Calculated properties

Formula; Case; Functional; Remark; Eth (thermochemical, 0 K) [eV]
the gas-phase dissociative electron attachment e⁻ + AsOCl3 → AsOCl2 + Cl⁻; -; CCSD(T)//ωB97X-D3(BJ); not checked against measurements; -0.58
dissociative electron ionisation of an isolated TiCl3I molecule giving neutral TiCl2I, Cl⁺ and 2 outgoing electrons; -; PBE0-D3(BJ)//ωB97X-D3(BJ); not checked against measurements; 16.78
gas-phase dissociative ionization e⁻ + GeMe2I → GeMe2⁺ + I + 2 e⁻; -; r2SCAN-D4//ωB97X-D3(BJ); not checked against measurements; 9.87
the gas-phase dissociative electron attachment e⁻ + MoOBr4 → MoBr4 + O⁻; -; r2SCAN-D4//ωB97X-D3(BJ); not checked against measurements; 3.38
gas-phase dissociative ionization e⁻ + Ti(NMe2) → Ti + NMe2⁺ + 2 e⁻; -; CCSD(T)//ωB97X-D3(BJ); "not checked against measurements; a ground state's spin is unsure; the ion is taken intact, though it has a lower isomer"; 11.76
electron-impact dissociative attachment of MoCl(CO)2 gas forming Mo(CO)2 and Cl⁻; -; PBE0-D3(BJ)//ωB97X-D3(BJ); "not checked against measurements; a ground state's spin is unsure"; 0.79
the gas-phase ion-pair formation e⁻ + Ru(OH) → Ru⁺ + OH⁻ + e⁻; -; B2GP-PLYP-D3(BJ)//ωB97X-D3(BJ); "not checked against measurements; an atom's spin-orbit lowering may be too small"; 8.67
gas-phase DEA channel Al(OH)3 + e⁻ → Al(OH)2 + OH⁻; -; B2GP-PLYP-D3(BJ)//ωB97X-D3(BJ); not checked against measurements; 3.76
gas-phase negative ion formation via e⁻ + CI4 → CI3⁻ + I; -; r2SCAN-D4//ωB97X-D3(BJ); not checked against measurements; -1.08
gas-phase dissociative ionization e⁻ + MeSO3H → CH3SO2⁺ + OH + 2 e⁻; parent molecule: methanesulfonic acid; ωB97M-V//ωB97X-D3(BJ); not checked against measurements; 12.50
polar dissociation of an isolated C2H5F molecule to CH2F⁺ and CH3⁻ by electron impact; parent molecule: fluoroethane; ωB97M-V//ωB97X-D3(BJ); not checked against measurements; 12.84
dissociative electron ionisation of an isolated SiHF2I molecule giving neutral SiHF2, I⁺ and 2 outgoing electrons; -; B2GP-PLYP-D3(BJ)//ωB97X-D3(BJ); not checked against measurements; 13.58
Ru(CO)3(NH3)⁺ + CO + 2e⁻ channel in electron ionization of gas-phase Ru(CO)4(NH3); -; B2GP-PLYP-D3(BJ)//ωB97X-D3(BJ); not checked against measurements; 8.32
GaClBr⁺ formation from gas-phase GaCl2Br (e⁻ + GaCl2Br → GaClBr⁺ + Cl + 2e⁻); -; CCSD(T)//ωB97X-D3(BJ); not checked against measurements; 12.07
the gas-phase dissociative ionization e⁻ + Si(vinyl)Cl3 → SiCl3 + C2H3⁺ + 2 e⁻; -; PBE0-D3(BJ)//ωB97X-D3(BJ); not checked against measurements; 12.83
polar dissociation of an isolated (CF3)2CO molecule to CF3CO⁺ and CF3⁻ by electron impact; parent molecule: hexafluoroacetone; B2GP-PLYP-D3(BJ)//ωB97X-D3(BJ); not checked against measurements; 10.30
gas-phase dissociative electron attachment e⁻ + BMeBr2 → BBr2 + CH3⁻; -; PBE0-D3(BJ)//ωB97X-D3(BJ); not checked against measurements; 4.44
gas-phase dissociative electron attachment e⁻ + InMeF2 → InF2 + CH3⁻; -; B2GP-PLYP-D3(BJ)//ωB97X-D3(BJ); not checked against measurements; 2.72
gas-phase dissociative electron attachment e⁻ + TiMeCl2 → TiMeCl + Cl⁻; -; B2GP-PLYP-D3(BJ)//ωB97X-D3(BJ); not checked against measurements; 1.30
the gas-phase dissociative electron attachment e⁻ + WCl5(NCMe) → WCl4(NCMe)⁻ + Cl; NCMe: acetonitrile; PBE0-D3(BJ)//ωB97X-D3(BJ); not checked against measurements; 0.78
gas-phase dissociative ionization e⁻ + phenol → C6H5O⁺ (SMILES Oc1[c]cccc1) + H + 2 e⁻; -; PBE0-D3(BJ)//ωB97X-D3(BJ); -; 13.04
CrO2(NH2)⁺ formation from gas-phase CrO2Cl(NH2) (e⁻ + CrO2Cl(NH2) → CrO2(NH2)⁺ + Cl + 2e⁻); -; CCSD(T)//ωB97X-D3(BJ); "not checked against measurements; some of this molecule's thresholds have a large triples correction"; 12.58
O⁻ formation from gaseous WO2(OH) by electron-induced ion-pair dissociation, leaving WO(OH)⁺; -; CCSD(T)//ωB97X-D3(BJ); not checked against measurements; 13.91
gas-phase negative ion formation via e⁻ + AsOCl → AsO⁻ + Cl; -; ωB97M-V//ωB97X-D3(BJ); not checked against measurements; 2.16
gas-phase ion-pair formation e⁻ + Y(OMe) → Y⁺ + OCH3⁻ + e⁻; -; B2GP-PLYP-D3(BJ)//ωB97X-D3(BJ); "not checked against measurements; a ground state's spin is unsure"; 9.89
gas-phase negative-ion formation process CdBr + e⁻ → Br⁻ + Cd; -; PBE0-D3(BJ)//ωB97X-D3(BJ); not checked against measurements; -1.66
gas-phase ion-pair formation e⁻ + Si(NMe2)2(OEt) → Si(NMe2)(OEt)⁺ + NMe2⁻ + e⁻; -; PBE0-D3(BJ)//ωB97X-D3(BJ); not checked against measurements; 9.31
gas-phase dissociative electron attachment e⁻ + Ta(NtBu)(OH)3 → Ta(NtBu)(OH)2⁻ + OH; -; ωB97M-V//ωB97X-D3(BJ); not checked against measurements; 4.51
I⁻ formation from gaseous NiHI by electron-induced ion-pair dissociation, leaving NiH⁺; -; PBE0-D3(BJ)//ωB97X-D3(BJ); not checked against measurements; 7.87
gas-phase negative ion formation via e⁻ + POF3 → PF3⁻ + O; -; PBE0-D3(BJ)//ωB97X-D3(BJ); not checked against measurements; 5.68
reaction Ga(AsH3)(g) + e⁻ → Ga⁻(g) + AsH3⁺(g) + e⁻; -; CCSD(T)//ωB97X-D3(BJ); "not checked against measurements; an atom's spin-orbit lowering may be too small"; 9.54
gas-phase dissociative ionization e⁻ + GaMe2(StBu) → GaMe(StBu) + CH3⁺ + 2 e⁻; -; ωB97M-V//ωB97X-D3(BJ); not checked against measurements; 12.90